Simulation summary

Within PBEsol, aluminum substituting for mercury in Ag2 Ge1 Hg1 Te4 (#82) (1 of 4 replaced) is found to have a substitution energy of -0.3 eV.

Within r2SCAN, the (100) surface of VMoRu (P4/nmm) (7.5 Å film) is found to have a work function of 3.8 eV.

Fe2 Nb2 O7 (#12) was studied in HSE06, where its calculated bandgap equals 1.1 eV.

Within HSE12, As16 Au1 Ca8 Mg4 Pd11 (#119) is found to have an electronic density of states near the Fermi level (within about 0.4 eV) of 0.288 states/eV per atom.